{"compound": "Ga vacancy near the Al2O3/Ga-terminated GaAs(001) interface", "system": "d = 0.1 Å from interface 1 on the GaAs side, upper GaAs (001) face with cation termination contacting Al2O3, 2×As + 3×O coordination", "method": "HISS", "remark": "one site in one model; includes a wider rearrangement of the stack; the defect moves or rebonds away from this site; not converged with the cell's size; the same calculation in HSE06 missed its lab check", "+1/-1 trap level above the GaAs valence band edge [eV]": 0.34}
{"compound": "substitutional O on the site of a threefold As with three Ga neighbours, near the interface between HfO2 and GaAs(110)", "system": "lower GaAs (110) face against HfO2, interface 2, 1.1 Å into GaAs", "method": "r2SCAN", "remark": "one site in one model; a metastable level in HSE06; the defect moves or rebonds away from this site; includes a wider rearrangement of the stack; the carrier is trapped on other atoms nearby; the same calculation in HSE06 missed its lab check", "-1/-2 trap level above the GaAs valence band edge [eV]": 0.08}